Simulation summary

## initially bare Cu2O(111) surface at HCl coverage of 7.3 nm⁻², 1.24 nm² cell
r²SCAN+rVV10 results
remark: a rebuilt layer, which a real surface needn't reach; from a provisional projection
bond-averaged Cl-Cu ICOHP for added Cl atoms with Cu coordination number 2: -2.04 eV
average Cl–Cu ICOBI of added Cl atoms coordinated to 2 Cu: 0.30